Al/Ni-terminated NiAl(110) bearing a Cp adlayer, lateral cell area: 0.94 nm² | rev-vdW-DF2 | work function Φ at 4.3 nm⁻²: 3.94 eV | mean atoms-in-molecules (Bader) net charge per adsorbate at 4.3 per square nanometre: -0.67 e | work function Φ at 5.3 nm⁻²: 4.28 eV | mean atoms-in-molecules (Bader) net charge per adsorbate at 5.3 per square nanometre: -0.65 e
gaseous GeCl3(OH), name: trichloro(hydroxy)germane | CCSD(T)//ωB97X-D3(BJ) (remark: not checked against measurements) | first vertical ionization energy: 12.03 eV | adiabatic IE: 11.33 eV | vertical electron affinity (VEA): 0.21 eV | adiabatic EA: 1.52 eV | anion VDE: 3.41 eV
bare Rh(111), B atom (bonded to 3 C, and to 3 Rh of the surface) of intact adsorbed BMe3, coverage 1.01 per nm² | PBEsol ΔSCF on r2SCAN+rVV10 geometries (remark: not checked against measurements) | core-level B 1s binding-energy shift (relative to B bonded to 3 C in gaseous BMe3, after adding the adsorbate-free surface's work function): -1.88 eV
one Cu atom in Mo(111) (substitutional site, top surface layer) | RPBE on rescaled rev-vdW-DF2 geometries (remark: the same calculation in rev-vdW-DF2 missed its lab check on pure metals) | Cu_Mo defect formation energy with chemical potentials from solid Cu and solid Mo: -0.25 eV
m-ZrO2 (011) slab in vacuum (P21/c, 8 cation layers), peroxide-type oxygen adsorption on both sides, 1 O per side per 38 Å² cell | HSE06 on r2SCAN+rVV10 geometries (remark: this method missed its lab check; the k-mesh can miss a band edge) | bulk-referenced ionization potential (average of the two surfaces): 7.96 eV
the gas-phase ligand exchange Ni(CH2CHCH2)2 + SiH2Cl2 → Ni(CH2CHCH2)Cl + SiH2ClCH2CHCH2 | PW6B95-D3(BJ)//ωB97X-D3(BJ) (remark: not checked against measurements) | 298 K reaction enthalpy: 63.4 kJ mol⁻¹
junction of two (111)-oriented face-centered cubic copper crystals separated by 2 atomic planes of (110)-oriented body-centered cubic molybdenum, lowest layer named first, shared in-plane supercell holding 10:8:10 surface cells, peak strain 1.1%, angle between close-packed rows across the lower interface 6°, across the upper 6°, metal on the two sides in twinned orientations | DFT-r2SCAN (remark: an idealized interface) | net Bader charge per unit area of the lower Cu: -2.2 e/nm² | net Bader charge per unit area of the Mo: 4.3 e/nm² | Q_Bader/A of the upper Cu: -2.2 e/nm²
amorphous SiO2 with 4.1 OH per nm², reaction O-H* + Mo(C6H6)2 → O-Mo(C6H6)(C6H6·H)* at a full inhibitor layer of acetic acid (bound by AcOH + OH* → C2H3O2* + H2O; 3.4 per nm²), 1.45 nm² cell | r2SCAN+rVV10 (remark: not checked against measurements; one patch of a glass that a learned potential made; the slab has a lower form) | activation barrier relative to the adsorbed state: 2.58 eV
Y3Al5O12 garnet, Ta_i | DFT-r2SCAN (remark: this charge state isn't settled) | distance between Ta and its nearest neighbor O in the +1 charge state: 1.93 Å
Fe on the Ga site near the a-SiO2/a-InGaZnO4 heterointerface (interface model 2), at a depth of 4.1 Å in amorphous InGaZnO4 from interface 1 | HISS (remark: one site in one model; the glass itself may hold the carrier; the same calculation in HSE06 missed its lab check) | (+1/0) charge transition level above the a-InGaZnO4 VBM: 0.69 eV
CH3Br adsorbed on C54-TiSi2(111) with Si termination | rev-vdW-DF2 (remark: this method missed its lab check) | energy of adsorption (negative = exothermic): -0.40 eV | E_f [CH4(g)/HBr(g)/H2(g) reference]: 0.36 eV
wurtzite AlN, Fe_i | DFT-HSE06 (remark: a lower state may be missing; less sure for a partly filled d or f shell; the host's gap may be too narrow; this method missed its lab check) | trap level E_t − E_v (2+/1+): 2.04 eV | trap depth E_c − E_t (2+/1+): 3.56 eV | trap level E_t − E_v (1+/0): 4.05 eV | trap depth E_c − E_t (1+/0): 1.54 eV
amorphous indium-gallium oxide (1:5 In:Ga), Ga atom (neighbours O at 1.83 and 1.85 Å; H at 1.58 Å; nearest metal In at 3.11 Å; 1.58 Å from the defect) at an O vacancy holding one H (charge 0; as H on metal; the missing O was bonded to 3 Ga; nearest metals Ga at 1.8 Å, Ga at 2.1 Å, Ga at 2.3 Å, Ga at 3.2 Å and Ga at 3.3 Å) | LAK on r2SCAN geometries (remark: not checked against measurements; a learned potential made the glass; it may ionize in a larger cell; the isotropic part lacks core polarization; this form is never the stable one in HSE06) | ⁶⁹Ga isotropic HFC constant: 748 MHz | gallium-69 principal hyperfine value of least magnitude: 695 MHz | intermediate-magnitude ⁶⁹Ga A-tensor principal component: 695 MHz | principal value of A(⁶⁹Ga) with the largest magnitude: 854 MHz
single Pt atom on freestanding 1T-TiS2 monolayer with two S vacancies at nearest sites on opposite faces | r2SCAN+rVV10 (remark: this method missed its lab check; the empty opening is metastable) | adsorption energy at the most stable site, relative to the isolated atom (positive = bound): 5.75 eV | energy of the transition state for crossing the sheet, with the free atom as zero: -4.81 eV | adsorption energy at the most stable site relative to bulk Pt, negative if more stable than the bulk: 0.36 eV | energy at the through-sheet saddle point with respect to bulk platinum: 1.30 eV | energy change from an adatom on the pristine sheet to the most stable site: -1.06 eV | E_TS for penetration vs. adatom on the pristine sheet: -0.12 eV
Al3Sc (space group Pm-3m), free-standing 0.61 nm thick (100) film, 3 atomic layers, both faces Al-terminated, with 6 O atoms/nm² adsorbed in an ordered layer on the top face, 300 K, current along [010] | PBEsol on rescaled r2SCAN geometries (remark: not checked against measurements) | ballistic conductance per unit width: 4.60 G₀/nm | G_ballistic/A: 0.583 ×10¹⁵ S/m² | ballistic conductance per area normalized to the bulk value: 0.998 | conductivity ratio σ/σ_bulk assuming equal, constant relaxation times: 0.733 | ballistic conductance relative to the clean film along the same crystal direction: 0.811
unsupported (111) nanosheet comprising 5 cationic layers of orthorhombic Pca21-Hf0.5Zr0.5O2, polar axis c, Hf and Zr in alternate planes, at -3% biaxial strain, bare, faces named by its polarization as cut | one-shot HSE06 on r2SCAN+rVV10 orbitals and geometries (remark: not checked against measurements; the film left that phase as it relaxed, and what it became depends on the search; the k-mesh can miss a band edge) | ionization potential of the positively poled surface: 8.20 eV | ionization energy (IE) at the face with negative polarization charge: 7.82 eV | P+ surface electron affinity: 2.56 eV | electron affinity (negative polarization face): 2.19 eV | theoretical band gap (counting any surface states): 5.64 eV
clean α-Al2O3(0001), surface Al atom (bonded to 3 O, and to S of the adsorbate; 0.3 Å above the adsorbate-free surface's top heavy atom) beside intact adsorbed MeSH, adsorbate coverage of 0.73 per nm² | HSE06 ΔSCF on r2SCAN+rVV10 geometries (remark: its lab check passed, but had no case like this) | aluminum 2p3/2 core-electron binding energy shift (ΔCEBE) from the same level in the substrate: -0.21 eV
InF3 (01-12) surface, reaction In* + 3 F* + 2 SiI4(g) → In vacancy + InFI2(g) + 2 SiFI3(g) at a top In atom (originally bonded to 6 F), A = 1.17 nm² per surface cell | RPBE//r2SCAN+rVV10 (remark: r2SCAN+rVV10 missed its lab check on which materials etch) | overall reaction energy per removed atom: 0.50 eV
amorphous AlOF (a-AlOF), ligand transfer F* + Hacac → acac* + HF, which hands acac to a top Al atom (originally bonded to 4 F and 2 O), A = 1.39 nm² per surface cell | rev-vdW-DF2//r2SCAN+rVV10 (remark: not checked against measurements; includes a rearrangement after desorption; one site of one small amorphous model; other bonds change too; the product has a lower form; the starting site has a lower form) | reaction energy of the product desorption step: -0.38 eV
the gas-phase ion-pair formation e⁻ + In(C5Me5)Me → In(C5Me5)⁺ + CH3⁻ + e⁻ | PBE0-D3(BJ)//ωB97X-D3(BJ) (remark: not checked against measurements) | thermodynamic threshold energy at 0 K: 7.12 eV
gaseous MoCl5(NMe2) | PBE0-D3(BJ) | dipole moment: 5.65 D | HOMO energy, E_HOMO: -8.12 eV | theoretical H-L gap: 3.03 eV | zero-point vibrational energy: 232.3 kJ mol⁻¹ | S⦵(298 K): 494 J/(mol K) | strongest IR band position (harmonic): 372 cm-1
elementary step W(C2H5)F5* + H* → WF5* + C2H6* on W(110) | harmonic transition-state theory on RPBE//rev-vdW-DF2 (remark: only an estimate, as no saddle converged; a reactant or product has no intact minimum) | log10 k_b (s⁻¹ per site, unit coverages) at 300 °C: -4.0
single W atom adsorbed on Ru(0001) at a biaxial strain of −3% | RPBE (remark: not checked against measurements) | adatom migration barrier for hopping in the most favourable direction: 0.593 eV
outward transport of oxygen atoms at the TaSi2 (10-12) facet terminated by silicon, oxygen at 1.0 atoms per nm², moving from its lowest energy minimum at depths of 2.15 to 4.3 Å to its lowest at depths up to 2.15 Å | r2SCAN+rVV10 on rescaled rev-vdW-DF2 geometries (remark: not checked against measurements) | overall energy barrier without zero-point correction: 0.07 eV